Calculated properties

the thermal ALD cycle Ir(CH₂CHCH₂)(CO)₃ / purge / CH₃CH(CH₃)OH / purge for Ir on Ir(111) (doses: 10 Pa for 2 s then 100 Pa for 10 s, with 5 s purges) was studied in a mean-field microkinetic model on rev-vdW-DF2 (worse than guessing on published processes) (remark: this model missed its lab check; the model has no sink for the precursor's carbon, so any that stays limits growth; no growth of Ir, with solid C favoured; that may be false, as this functional puts deposition too far uphill; a gap in growth may be false, as a full layer can jam in the model), where its net per-cycle Ir growth at 200 °C equals 0.087 atoms/nm².